First-principles data

DFT-r2SCAN gives Zr$_{2}$Fe$_{12}$P$_{7}$ in P-6 an E$_{form}$ of -0.6 eV/atom.
rev-vdW-DF2 gives ScSeI in Pmmn an E$_{form}$ of -1.5 eV/atom.